{"compound": "MgGeN2", "space_group": "P3m1", "method": "DFT (PBE)", "remark": "doubtful: the gap is so narrow that the bands may be inverted", "hole effective mass (harmonic mean over directions) [m0]": 0.462}
{"compound": "As3N5", "space_group": "Imm2", "system": "(100) biaxial strain, ε = -1.2%", "method": "PBEsol+D3(BJ)", "hole effective mass (harmonic mean over directions) [m0]": 1.338}